InHfS2 [R-3m] by DFT-r2SCAN => states at the Fermi level 0.40 per eV per atom
intermetallic Pd₈Ga [I4/mmm, tetragonal] by DFT-r2SCAN => states at the Fermi level 1.18 per eV per atom
intermetallic BaMg₉Au₃ [C2/m, monoclinic] by DFT-r2SCAN => states at the Fermi level 0.46 per eV per atom
intermetallic La₂PtSn₂ [C2/m, monoclinic] by DFT-r2SCAN => states at the Fermi level 0.63 per eV per atom